1. clean Mo(110), ordered monolayer of the phosphonic acid C11H25O3P (R-PO(OH)2 → RPO3H* + ½ H2, R = undecyl), 4.09 molecules per nm², 2 per cell: optB88-vdW on rev-vdW-DF2 geometries (remark: not checked against measurements) reaction energy per molecule (from the uncoated surface and the gas, negative if favourable) -4.03 eV
2. the reactant complex of the gas-phase ligand exchange Ta(CH3)3Cl2 + SiH2Cl2 → Ta(CH3)2Cl3 + SiH2ClCH3, singlet: PW6B95-D3(BJ)//ωB97X-D3(BJ) (remark: not checked against measurements) enthalpy at 298 K relative to the separated reactants -15.3 kJ/mol
3. bare a-HfO₂, top Hf atom (originally bonded to 5 O) carrying 1 OCH3 (the surface has 1 H on its O atoms), 1.19 nm² cell: r2SCAN+rVV10 (remark: one patch of a glass that a learned potential made) Bader charge of the Hf atom 2.71 e, total Bader charge of the ligands -0.62 e, outward displacement of the Hf atom 0.22 Å, length of the Hf atom's shortest bond to the surface 2.06 Å, number of the Hf atom's remaining bonds to the surface 5
4. S on Se's site in free-standing monolayer 2H-MoSe2: r2SCAN+rVV10 most stable charge with Fermi level in mid gap 0.00 e
5. Ca₂In (space group Pnma), r2SCAN structure, axes b < a < c: LAK ballistic conductance per area (across the (001) plane) 0.150 ×10¹⁵ S/m², ballistic conductance per area (across the (100) plane) 0.212 ×10¹⁵ S/m², ballistic conductance per area (across the (010) plane) 0.243 ×10¹⁵ S/m², ballistic conductance per area (across the (110) plane) 0.226 ×10¹⁵ S/m², ballistic conductance per area (across the (101) plane) 0.188 ×10¹⁵ S/m², ballistic conductance per area (across the (011) plane) 0.222 ×10¹⁵ S/m²
6. gaseous AsH(OMe)⁻, singlet, anion of: hydrido(methoxo)arsenic: ωB97X-D3(BJ) Hirshfeld charge on the As atom -0.49 e, Hirshfeld charge on the lone H on the central As -0.11 e, Hirshfeld charge on the methoxo ligand -0.41 e
7. the aqueous cleavage of the Si-O bond of Si(OH)3-OSiH3 (a cluster model of SiO2) by water, 1 further explicit water, in pure water, associative path: PBE0-D3(BJ)/SMD//B3LYP-D4 (remark: this method missed its lab check) Gibbs energy of the reactant complex relative to the separated reactants (25 °C) 10.2 kJ/mol, Gibbs energy of the first transition state relative to the separated reactants (Si-O forms, 25 °C) 101.2 kJ/mol, Gibbs energy of the intermediate relative to the separated reactants (adduct, 25 °C) 92.2 kJ/mol, Gibbs energy of the second transition state relative to the separated reactants (Si-O breaks and 2 H transfers, 25 °C) 109.2 kJ/mol, Gibbs energy of the product complex relative to the separated reactants (25 °C) 26.4 kJ/mol
8. gas-phase reaction CH3C(CH2)NCCH2 → CH3CCH2 + CH2CN: ωB97M(2)//PBE0-D3(BJ) (remark: not checked against measurements) reaction enthalpy at 298 K 278.6 kJ/mol